Simulation summary

Within HSE06 on r²SCAN geometries, an O atom (bonded to 3 Ga; 3.36 Å from the defect) at interstitial H (charge -1; as a hydroxyl; nearest metals Ga at 2.4 Å, Ga at 2.5 Å, Ga at 2.6 Å, Ga at 2.6 Å and Ga at 2.9 Å) in non-crystalline Ga$_2$O$_3$ (remark: such values missed their lab check; a learned potential made the glass; metals trap two of the electrons; includes a lasting rearrangement of the glass) is found to have a ¹⁷O C_Q of 4.85 MHz. Within LAK on r²SCAN geometries, an O atom (bonded to 2 In and 2 Zn; 3.58 Å from the defect) at interstitial H (charge +1; as a hydroxyl; nearest metals In at 2.4 Å, Zn at 2.5 Å, Zn at 2.6 Å, In at 2.6 Å and In at 2.6 Å) in amorphous 3:1:1 indium-gallium-zinc oxide (remark: such values missed their lab check; a learned potential made the glass) is found to have a ¹⁷O C_Q of -1.56 MHz. An O atom (bonded to 3 In and 1 Zn; 3.90 Å from the defect) at interstitial H (charge +1; as a hydroxyl; nearest metals Zn at 2.4 Å, Zn at 2.4 Å, Zn at 2.5 Å, Zn at 2.6 Å and In at 2.8 Å) in a-In-Zn-O (cation ratio In:Zn = 1:2) was studied in HSE06 on r²SCAN geometries (remark: such values missed their lab check; a learned potential made the glass), where its ¹⁷O C_Q equals -1.97 MHz. An O atom (bonded to 1 In, 1 Ga and 2 Zn; 2.47 Å from the defect) at an O vacancy with one H 2.2 Å away (charge -1; as H on metal; the missing O was bonded to 2 In and 1 Ga; the metals nearest to the vacant site are In at 1.4 Å, In at 1.9 Å, Ga at 2.9 Å, Zn at 3.0 Å and Ga at 3.1 Å) in reduced-density amorphous InGaZnO$_4$ (ρ = 5.53 g cm⁻³) was studied in DFT-r2SCAN (remark: such values missed their lab check; a learned potential made the glass; it may ionize in a larger cell; metals trap two of the electrons, and in HSE06 such forms are almost never as stable as charge +1; the sign means little, as η is near 1), where its ¹⁷O C_Q equals -4.38 MHz and its quadrupolar asymmetry parameter η$_Q$ equals 0.99.